Computed values

| compound | system | theory | remark | result |
|---|---|---|---|---|
| gaseous CF2ICF2I | name: tetrafluoro-1,2-diiodoethane | binary-encounter-Bethe (BEB) theory on G0W0 levels//ωB97X-D3(BJ) | not checked against measurements | total cross section for ionization by electron impact at 12 eV 0.947 Å²; total cross section for ionization by electron impact at 15 eV 3.08 Å²; total cross section for ionization by electron impact at 20 eV 6.43 Å²; total cross section for ionization by electron impact at 30 eV 11.6 Å²; total cross section for ionization by electron impact at 50 eV 16.0 Å²; total cross section for ionization by electron impact at 70 eV 17.1 Å² |
| gaseous B(allyl)Cl2 | name: (allyl)dichloroborane | binary-encounter-Bethe (BEB) theory on G0W0 levels//ωB97X-D3(BJ) | not checked against measurements | total cross section for ionization by electron impact at 12 eV 0.311 Å²; total cross section for ionization by electron impact at 15 eV 1.99 Å²; total cross section for ionization by electron impact at 20 eV 5.76 Å²; total cross section for ionization by electron impact at 30 eV 11.2 Å²; total cross section for ionization by electron impact at 50 eV 15.5 Å²; total cross section for ionization by electron impact at 70 eV 16.3 Å² |
| gaseous GeF4(SMe2) | name: (dimethyl sulfide)tetrafluorogermanium | binary-encounter-Bethe (BEB) theory on G0W0 levels//ωB97X-D3(BJ) | not checked against measurements | total cross section for ionization by electron impact at 12 eV 0.119 Å²; total cross section for ionization by electron impact at 15 eV 0.694 Å²; total cross section for ionization by electron impact at 20 eV 3.64 Å²; total cross section for ionization by electron impact at 30 eV 8.98 Å²; total cross section for ionization by electron impact at 50 eV 14.2 Å²; total cross section for ionization by electron impact at 70 eV 15.9 Å² |
| gaseous SnFBr3 | name: tribromofluorotin | binary-encounter-Bethe (BEB) theory on G0W0 levels//ωB97X-D3(BJ) | not checked against measurements | total cross section for ionization by electron impact at 12 eV 0.215 Å²; total cross section for ionization by electron impact at 15 eV 2.58 Å²; total cross section for ionization by electron impact at 20 eV 6.64 Å²; total cross section for ionization by electron impact at 30 eV 11.8 Å²; total cross section for ionization by electron impact at 50 eV 15.6 Å²; total cross section for ionization by electron impact at 70 eV 16.1 Å² |
| gaseous IrMeF3 | name: trifluoro(methyl)iridium | binary-encounter-Bethe (BEB) theory on G0W0 levels//ωB97X-D3(BJ) | not checked against measurements; a ground state's spin is unsure | total cross section for ionization by electron impact at 12 eV 0.0574 Å²; total cross section for ionization by electron impact at 15 eV 0.641 Å²; total cross section for ionization by electron impact at 20 eV 2.82 Å²; total cross section for ionization by electron impact at 30 eV 6.55 Å²; total cross section for ionization by electron impact at 50 eV 10.2 Å²; total cross section for ionization by electron impact at 70 eV 11.4 Å² |
| gaseous B(OiPr)3 | name: triisopropoxyborane | binary-encounter-Bethe (BEB) theory on G0W0 levels//ωB97X-D3(BJ) | not checked against measurements | total cross section for ionization by electron impact at 12 eV 0.432 Å²; total cross section for ionization by electron impact at 15 eV 3.09 Å²; total cross section for ionization by electron impact at 20 eV 10.2 Å²; total cross section for ionization by electron impact at 30 eV 21.1 Å²; total cross section for ionization by electron impact at 50 eV 30.4 Å²; total cross section for ionization by electron impact at 70 eV 32.7 Å² |
| gaseous SnHBr3 | name: tribromohydridotin | binary-encounter-Bethe (BEB) theory on G0W0 levels//ωB97X-D3(BJ) | not checked against measurements | total cross section for ionization by electron impact at 12 eV 0.642 Å²; total cross section for ionization by electron impact at 15 eV 3.58 Å²; total cross section for ionization by electron impact at 20 eV 8.06 Å²; total cross section for ionization by electron impact at 30 eV 13.3 Å²; total cross section for ionization by electron impact at 50 eV 16.6 Å²; total cross section for ionization by electron impact at 70 eV 16.6 Å² |
| gaseous SnMe3(CF3) | name: trimethyl(trifluoromethyl)tin | binary-encounter-Bethe (BEB) theory on Hartree-Fock orbitals with an ωB97M-V threshold | not checked against measurements | total cross section for ionization by electron impact at 12 eV 0.316 Å²; total cross section for ionization by electron impact at 15 eV 1.27 Å² |
| gaseous TeO(OH)2 | name: dihydroxooxotellurium | binary-encounter-Bethe (BEB) theory on G0W0 levels//ωB97X-D3(BJ) | not checked against measurements | total cross section for ionization by electron impact at 12 eV 0.188 Å²; total cross section for ionization by electron impact at 15 eV 1.11 Å²; total cross section for ionization by electron impact at 20 eV 3.11 Å²; total cross section for ionization by electron impact at 30 eV 6.11 Å²; total cross section for ionization by electron impact at 50 eV 8.91 Å²; total cross section for ionization by electron impact at 70 eV 9.74 Å² |
| gaseous NHCl2 | name: dichloroamine | binary-encounter-Bethe (BEB) theory on G0W0 levels//ωB97X-D3(BJ) | not checked against measurements | total cross section for ionization by electron impact at 12 eV 0.162 Å²; total cross section for ionization by electron impact at 15 eV 1.18 Å²; total cross section for ionization by electron impact at 20 eV 3.22 Å²; total cross section for ionization by electron impact at 30 eV 6.10 Å²; total cross section for ionization by electron impact at 50 eV 8.52 Å²; total cross section for ionization by electron impact at 70 eV 9.00 Å² |
| gaseous AlCl2(dmae) | name: dichloro(2-dimethylaminoethoxo)aluminium | binary-encounter-Bethe (BEB) theory on G0W0 levels//ωB97X-D3(BJ) | not checked against measurements | total cross section for ionization by electron impact at 12 eV 0.482 Å²; total cross section for ionization by electron impact at 15 eV 2.94 Å²; total cross section for ionization by electron impact at 20 eV 8.22 Å²; total cross section for ionization by electron impact at 30 eV 16.1 Å²; total cross section for ionization by electron impact at 50 eV 22.6 Å²; total cross section for ionization by electron impact at 70 eV 24.0 Å² |
| gaseous BF2(NH2) | name: aminodifluoroborane | binary-encounter-Bethe (BEB) theory on G0W0 levels//ωB97X-D3(BJ) | not checked against measurements | total cross section for ionization by electron impact at 12 eV 0.0266 Å²; total cross section for ionization by electron impact at 15 eV 0.252 Å²; total cross section for ionization by electron impact at 20 eV 1.10 Å²; total cross section for ionization by electron impact at 30 eV 3.08 Å²; total cross section for ionization by electron impact at 50 eV 5.17 Å²; total cross section for ionization by electron impact at 70 eV 5.98 Å² |
| gaseous AlBr3(thf) | name: tribromo(tetrahydrofuran)aluminium | binary-encounter-Bethe (BEB) theory on G0W0 levels//ωB97X-D3(BJ) | not checked against measurements | total cross section for ionization by electron impact at 12 eV 1.49 Å²; total cross section for ionization by electron impact at 15 eV 5.35 Å²; total cross section for ionization by electron impact at 20 eV 11.7 Å²; total cross section for ionization by electron impact at 30 eV 20.4 Å²; total cross section for ionization by electron impact at 50 eV 26.7 Å²; total cross section for ionization by electron impact at 70 eV 27.5 Å² |
| gaseous SnOCl2 | name: dichlorooxotin | binary-encounter-Bethe (BEB) theory on G0W0 levels//ωB97X-D3(BJ) | not checked against measurements | total cross section for ionization by electron impact at 12 eV 0.206 Å²; total cross section for ionization by electron impact at 15 eV 1.54 Å²; total cross section for ionization by electron impact at 20 eV 4.42 Å²; total cross section for ionization by electron impact at 30 eV 8.21 Å²; total cross section for ionization by electron impact at 50 eV 11.2 Å²; total cross section for ionization by electron impact at 70 eV 11.8 Å² |
| gaseous Al(OAc)3 | name: tris(acetato)aluminium | binary-encounter-Bethe (BEB) theory on G0W0 levels//ωB97X-D3(BJ) | not checked against measurements | total cross section for ionization by electron impact at 12 eV 0.133 Å²; total cross section for ionization by electron impact at 15 eV 1.74 Å²; total cross section for ionization by electron impact at 20 eV 6.56 Å²; total cross section for ionization by electron impact at 30 eV 14.7 Å²; total cross section for ionization by electron impact at 50 eV 22.4 Å²; total cross section for ionization by electron impact at 70 eV 24.8 Å² |
| gaseous BH3(SMe2) | name: (dimethyl sulfide)trihydridoboron | binary-encounter-Bethe (BEB) theory on G0W0 levels//ωB97X-D3(BJ) | not checked against measurements | total cross section for ionization by electron impact at 12 eV 0.498 Å²; total cross section for ionization by electron impact at 15 eV 1.98 Å²; total cross section for ionization by electron impact at 20 eV 5.15 Å²; total cross section for ionization by electron impact at 30 eV 9.64 Å²; total cross section for ionization by electron impact at 50 eV 12.9 Å²; total cross section for ionization by electron impact at 70 eV 13.4 Å² |
| gaseous GeH2(OH)2 | name: dihydroxygermane | binary-encounter-Bethe (BEB) theory on G0W0 levels//ωB97X-D3(BJ) | not checked against measurements | total cross section for ionization by electron impact at 12 eV 0.0207 Å²; total cross section for ionization by electron impact at 15 eV 0.712 Å²; total cross section for ionization by electron impact at 20 eV 2.36 Å²; total cross section for ionization by electron impact at 30 eV 4.90 Å²; total cross section for ionization by electron impact at 50 eV 7.15 Å²; total cross section for ionization by electron impact at 70 eV 7.78 Å² |
| gaseous AlCl3(py) | name: trichloro(pyridine)aluminium | binary-encounter-Bethe (BEB) theory on Hartree-Fock orbitals with an ωB97M-V threshold | not checked against measurements | total cross section for ionization by electron impact at 12 eV 0.361 Å² |
| gaseous OCH2CF3 | name: 2,2,2-trifluoroethoxyl radical | binary-encounter-Bethe (BEB) theory on G0W0 levels//ωB97X-D3(BJ) | not checked against measurements | total cross section for ionization by electron impact at 12 eV 0.00423 Å²; total cross section for ionization by electron impact at 15 eV 0.180 Å²; total cross section for ionization by electron impact at 20 eV 1.23 Å²; total cross section for ionization by electron impact at 30 eV 3.89 Å²; total cross section for ionization by electron impact at 50 eV 6.92 Å²; total cross section for ionization by electron impact at 70 eV 8.18 Å² |
| gaseous ZrCl4(NMe3) | name: tetrachloro(trimethylamine)zirconium | binary-encounter-Bethe (BEB) theory on Hartree-Fock orbitals with an ωB97M-V threshold | not checked against measurements | total cross section for ionization by electron impact at 12 eV 0.178 Å²; total cross section for ionization by electron impact at 15 eV 2.33 Å² |
| gaseous SnCl3(OEt) | name: trichloro(ethoxo)tin | binary-encounter-Bethe (BEB) theory on Hartree-Fock orbitals with an ωB97M-V threshold | not checked against measurements | total cross section for ionization by electron impact at 12 eV 0.118 Å²; total cross section for ionization by electron impact at 15 eV 1.40 Å² |
| gaseous C2F | name: fluoroethynyl radical | binary-encounter-Bethe (BEB) theory on G0W0 levels//ωB97X-D3(BJ) | not checked against measurements | total cross section for ionization by electron impact at 12 eV 0.0293 Å²; total cross section for ionization by electron impact at 15 eV 0.549 Å²; total cross section for ionization by electron impact at 20 eV 1.37 Å²; total cross section for ionization by electron impact at 30 eV 2.76 Å²; total cross section for ionization by electron impact at 50 eV 4.12 Å²; total cross section for ionization by electron impact at 70 eV 4.56 Å² |
| gaseous GeMe3(OSiH3) | name: trimethyl(siloxy)germane | binary-encounter-Bethe (BEB) theory on G0W0 levels//ωB97X-D3(BJ) | not checked against measurements | total cross section for ionization by electron impact at 12 eV 0.404 Å²; total cross section for ionization by electron impact at 15 eV 2.20 Å²; total cross section for ionization by electron impact at 20 eV 6.75 Å²; total cross section for ionization by electron impact at 30 eV 13.1 Å²; total cross section for ionization by electron impact at 50 eV 18.0 Å²; total cross section for ionization by electron impact at 70 eV 18.8 Å² |
| gaseous TaO(OH)3 | name: trihydroxooxotantalum | binary-encounter-Bethe (BEB) theory on G0W0 levels//ωB97X-D3(BJ) | not checked against measurements | total cross section for ionization by electron impact at 12 eV 0.0202 Å²; total cross section for ionization by electron impact at 15 eV 1.18 Å²; total cross section for ionization by electron impact at 20 eV 3.59 Å²; total cross section for ionization by electron impact at 30 eV 7.17 Å²; total cross section for ionization by electron impact at 50 eV 10.6 Å²; total cross section for ionization by electron impact at 70 eV 11.7 Å² |